According to PET-OMat-S (machine-learned potential), SrCaRuCuZn6 [Cm, monoclinic] has an energy of formation of -0.1 eV per atom.
According to rev-vdW-DF2, a two-dimensional crystal of HfMoSn3Se10 [Cm, monoclinic] (layer number N = 1) has an energy of formation of -0.4 eV per atom.
At the HSE06 hybrid DFT level, Cs2TlSb [Imm2, orthorhombic] shows an energy of formation of -0.4 eV per atom.
At the r2SCAN meta-GGA level, Sn2SiS4 [Cm, monoclinic] shows an energy of formation of -0.6 eV per atom.
According to r2SCAN meta-GGA, Mg2SiO4 [Fddd] has an energy of formation of -3.0 eV per atom. As measured, Mg2SiO4 (forsterite, Pnma) has a formation enthalpy of -512.9 kcal/mol (298 K).
At the r2SCAN+D3(BJ) level, MgCu3O4 [Pm-3m] (remark: doubtful: it includes the strain energy of another functional's geometry) shows an energy of formation of -1.3 eV per atom.
At the DFT-LDA level, Zn2Mo3O8 [P63mc, hexagonal] (remark: doubtful: it includes the strain energy of another functional's geometry) shows an energy of formation of -2.1 eV per atom.
According to HSE06 hybrid DFT, LaAu2GaSn [P4/nmm, tetragonal] (remark: doubtful: it includes the strain energy of another functional's geometry) has an energy of formation of -0.7 eV per atom.
According to vdW-DF2, a two-dimensional crystal of ScGeBiTe4 [R3m, rhombohedral] (layer number N = 1) (remark: doubtful: it includes the strain energy of another functional's geometry) has an energy of formation of -0.4 eV per atom.
At the LAK level, ordered Ta1.5Nb1.5S4 [Pm, monoclinic] (remark: doubtful: it includes the strain energy of another functional's geometry) shows an energy of formation of -1.2 eV per atom.
At the DFT (PBEsol) level, V4AuAsN2 [P-6m2] shows an energy of formation of -0.8 eV per atom.
According to r2SCAN+D3(BJ), RbScHgBr6 [P312, trigonal] has an energy of formation of -1.7 eV per atom.
According to r2SCAN meta-GGA, ZrNb4Mn5 [P4/mmm, tetragonal] (remark: doubtful: it includes the strain energy of another functional's geometry) has an energy of formation of 0.0 eV per atom.
At the r2SCAN+rVV10 level, Hf3CoGe2 [Pnma, orthorhombic] (remark: doubtful: it includes the strain energy of another functional's geometry) shows an energy of formation of -0.7 eV per atom.
At the r2SCAN+D4 level, ordered Cd0.25Hg0.75Se0.25S0.75 [R3m, rhombohedral] (remark: doubtful: it includes the strain energy of another functional's geometry) shows an energy of formation of -0.4 eV per atom.
According to r2SCAN meta-GGA, AuBiTe [P213, cubic] has an energy of formation of -0.1 eV per atom.
According to HSE06 hybrid DFT, Cu2TiF6 [P-31m, trigonal] has an energy of formation of -2.5 eV per atom.
According to vdW-DF3-opt2, Hf4Zr3ScAl12 [P1] (remark: doubtful: it includes the strain energy of another functional's geometry) has an energy of formation of -0.4 eV per atom.
According to PET-OMat-S (machine-learned potential), Ba2TiSe4 [I4/mmm, tetragonal] has an energy of formation of -1.6 eV per atom.
At the HSE06 hybrid DFT level, LiMgPtSb [F-43m, cubic] (remark: doubtful: it includes the strain energy of another functional's geometry) shows an energy of formation of -0.7 eV per atom.
At the SevenNet-l3i5 (machine-learned potential) level, Ba4GeTeIBr [P2/m, monoclinic] shows an energy of formation of -1.5 eV per atom.
At the r2SCAN+D3(BJ) level, Hf2PSeS [P1, triclinic] shows an energy of formation of -1.6 eV per atom.
According to r2SCAN meta-GGA, YAg8 [I4/mmm] has an energy of formation of 0.0 eV per atom.
According to vdW-DF3-opt2, a two-dimensional crystal of AuHS [Aem2, orthorhombic] (layer number N = 1) has an energy of formation of -0.1 eV per atom.